We ran DFT (r2SCAN) on an O atom (bonded to 1 Ga and 2 Zn; 2.61 Å from the defect) at an O vacancy holding one H (charge -1; as H on metal; the missing O was bonded to 1 Ga and 3 Zn; nearest metals Ga at 1.7 Å, Zn at 1.8 Å, Zn at 2.3 Å, Zn at 2.6 Å and Zn at 3.1 Å) in amorphous Ga-Zn oxide (Ga:Zn = 1:5) (remark: not checked against measurements; a learned potential made the glass; it may ionize in a larger cell; metals trap two of the electrons, and in HSE06 such forms are almost never as stable as charge +1; without the cell's charged background, about 0.2 eV higher per unit of positive charge; with the core hole its sign may differ) and found that its initial-state O 1s binding-energy shift (relative to its element's mean in the defect-free film) is -0.12 eV and its initial-state O 1s binding-energy shift (relative to the same atom without the defect) is 0.27 eV.

We ran DFT (r2SCAN) on an O atom (bonded to 1 In and 2 Ga; to 3 Ga without the defect; 2.63 Å from the defect) at an O vacancy holding one H (charge -1; as H on metal; the missing O was bonded to 1 In, 1 Ga and 1 Zn; nearest metals Zn at 1.7 Å, In at 1.9 Å, Ga at 2.3 Å, Ga at 2.6 Å and Ga at 3.1 Å) in glassy InGaZnO<sub>4</sub> (remark: not checked against measurements; a learned potential made the glass; it may ionize in a larger cell; metals trap two of the electrons, and in HSE06 such forms are almost never as stable as charge +1; without the cell's charged background, about 0.2 eV higher per unit of positive charge; with the core hole its sign may differ) and found that its initial-state O 1s binding-energy shift (relative to its element's mean in the defect-free film) is -0.25 eV and its initial-state O 1s binding-energy shift (relative to the same atom without the defect) is -0.31 eV.

When an O atom (bonded to 1 In and 3 Zn; 3.61 Å from the defect) at an O vacancy holding one H (charge -1; as H on metal; the missing O was bonded to 1 In and 3 Zn; nearest metals Zn at 2.0 Å, Zn at 2.2 Å, In at 2.2 Å, Zn at 2.4 Å and Zn at 3.2 Å) in a-In–Ga–Zn–O with cation ratio In:Ga:Zn = 2:1:3 is calculated with DFT (r2SCAN) (remark: not checked against measurements; a learned potential made the glass; it may ionize in a larger cell; metals trap two of the electrons, and in HSE06 such forms are almost never as stable as charge +1; without the cell's charged background, about 0.2 eV higher per unit of positive charge; with the core hole its sign may differ), the initial-state O 1s binding-energy shift (relative to its element's mean in the defect-free film) is -0.45 eV and the initial-state O 1s binding-energy shift (relative to the same atom without the defect) is 0.15 eV.

We ran DFT (r2SCAN) on an O atom (of a hydroxyl; neighbours In at 2.18 Å (which has 5 O), In at 2.26 Å (6 O), In at 2.26 Å (6 O); H at 1.032 Å; 1.03 Å from the defect) at interstitial H (charge +1; as a hydroxyl; nearest metals In at 2.4 Å, Zn at 2.5 Å, In at 2.6 Å, In at 2.7 Å and In at 3.0 Å) in amorphous In-Ga-Zn oxide (In:Ga:Zn = 5:1:6) (remark: not checked against measurements; a learned potential made the glass; without the cell's charged background, about 0.2 eV higher per unit of positive charge; with the core hole its sign may differ) and found that its initial-state O 1s binding-energy shift (relative to its element's mean in the defect-free film) is 0.24 eV and its initial-state O 1s binding-energy shift (relative to the same atom without the defect) is 0.90 eV.

We ran DFT (r2SCAN) on an O atom (bonded to 1 In, 1 Ga and 1 Zn; 3.35 Å from the defect) at interstitial H (charge -1; as H on metal; nearest metals Ga at 1.8 Å, In at 1.9 Å, Ga at 3.1 Å, Ga at 3.3 Å and Ga at 3.3 Å) in a-In–Ga–Zn–O with cation ratio In:Ga:Zn = 1:3:2 (remark: not checked against measurements; a learned potential made the glass; usually not the lowest form at this charge; includes a lasting rearrangement of the glass; without the cell's charged background, about 0.2 eV higher per unit of positive charge; with the core hole its sign may differ) and found that its initial-state O 1s binding-energy shift (relative to its element's mean in the defect-free film) is -0.17 eV and its initial-state O 1s binding-energy shift (relative to the same atom without the defect) is 0.07 eV.

When an O atom (bonded to 1 Ga and 3 Zn; 2.56 Å from the defect) at interstitial H (charge -1; as H on metal; nearest metals Zn at 1.7 Å, Zn at 1.8 Å, Zn at 2.3 Å, Zn at 2.4 Å and Zn at 2.7 Å) in amorphous Ga-Zn oxide (Ga:Zn = 1:1) is calculated with DFT (r2SCAN) (remark: not checked against measurements; a learned potential made the glass; usually not the lowest form at this charge; includes a lasting rearrangement of the glass; without the cell's charged background, about 0.2 eV higher per unit of positive charge; with the core hole its sign may differ), the initial-state O 1s binding-energy shift (relative to its element's mean in the defect-free film) is 0.05 eV and the initial-state O 1s binding-energy shift (relative to the same atom without the defect) is -0.10 eV.

When an O atom (bonded to 3 In; 3.69 Å from the defect) at interstitial H (charge -1; as a hydroxyl; nearest metals In at 2.6 Å, In at 2.8 Å, In at 2.8 Å, In at 2.8 Å and In at 2.8 Å) in amorphous indium zinc oxide with an atomic In:Zn ratio of 5:1 is calculated with DFT (r2SCAN) (remark: not checked against measurements; a learned potential made the glass; it may ionize in a larger cell; metals trap two of the electrons, and in HSE06 such forms are almost never as stable as charge +1; includes a lasting rearrangement of the glass; without the cell's charged background, about 0.2 eV higher per unit of positive charge; with the core hole its sign may differ), the initial-state O 1s binding-energy shift (relative to its element's mean in the defect-free film) is -0.75 eV and the initial-state O 1s binding-energy shift (relative to the same atom without the defect) is -0.42 eV.

When an O atom (bonded to 1 In and 2 Ga; 3.68 Å from the defect) at an O vacancy (charge 0; the missing O was bonded to 3 Ga; nearest metals Ga at 1.5 Å, Ga at 2.0 Å, Ga at 2.1 Å, In at 3.5 Å and Ga at 3.7 Å) in amorphous indium gallium oxide with an atomic In:Ga ratio of 1:5 is calculated with DFT (r2SCAN) (remark: not checked against measurements; a learned potential made the glass; with the core hole its sign may differ), the initial-state O 1s binding-energy shift (relative to its element's mean in the defect-free film) is -0.09 eV and the initial-state O 1s binding-energy shift (relative to the same atom without the defect) is -0.04 eV.

We ran DFT (r2SCAN) on an O atom (bonded to 3 Ga; to 4 Ga without the defect; 2.73 Å from the defect) at an O vacancy holding two H (charge +2; as one H on metal and a hydroxyl; the missing O was bonded to 2 In and 1 Ga; nearest metals Ga at 1.9 Å, In at 2.3 Å, In at 2.4 Å, In at 3.4 Å and Ga at 3.5 Å) in amorphous indium gallium oxide with an atomic In:Ga ratio of 1:2 (remark: not checked against measurements; a learned potential made the glass; includes a lasting rearrangement of the glass; without the cell's charged background, about 0.2 eV higher per unit of positive charge; with the core hole its sign may differ) and found that its initial-state O 1s binding-energy shift (relative to its element's mean in the defect-free film) is 0.14 eV and its initial-state O 1s binding-energy shift (relative to the same atom without the defect) is -0.62 eV.

When an O atom (bonded to 3 In and 1 Ga; 3.21 Å from the defect) at interstitial H (charge -1; as H on metal; nearest metals In at 1.8 Å, In at 1.8 Å, Ga at 3.0 Å, Ga at 3.1 Å and In at 3.3 Å) in amorphous indium gallium oxide with an atomic In:Ga ratio of 2:1 is calculated with DFT (r2SCAN) (remark: not checked against measurements; a learned potential made the glass; usually not the lowest form at this charge; without the cell's charged background, about 0.2 eV higher per unit of positive charge; with the core hole its sign may differ), the initial-state O 1s binding-energy shift (relative to its element's mean in the defect-free film) is -0.10 eV and the initial-state O 1s binding-energy shift (relative to the same atom without the defect) is 0.08 eV.

We ran DFT (r2SCAN) on an O atom (bonded to 1 Ga and 2 Zn; 3.58 Å from the defect) at an O vacancy (charge 0; the missing O was bonded to 4 Zn; nearest metals Zn at 1.5 Å, Zn at 1.6 Å, Zn at 1.9 Å, Zn at 2.2 Å and Zn at 3.1 Å) in amorphous gallium zinc oxide with an atomic Ga:Zn ratio of 1:2 (remark: not checked against measurements; a learned potential made the glass; with the core hole its sign may differ) and found that its initial-state O 1s binding-energy shift (relative to its element's mean in the defect-free film) is -0.15 eV and its initial-state O 1s binding-energy shift (relative to the same atom without the defect) is 0.00 eV.

When an O atom (neighbours In at 2.07 Å (which has 5 O), In at 2.13 Å (5 O), In at 2.15 Å (6 O)) in amorphous indium zinc oxide with an atomic In:Zn ratio of 2:1 (pristine, quenched model 3) is calculated with DFT (r2SCAN) (remark: not checked against measurements; a learned potential made the glass), the initial-state O 1s binding-energy shift (relative to its element's mean in the defect-free film) is -0.25 eV.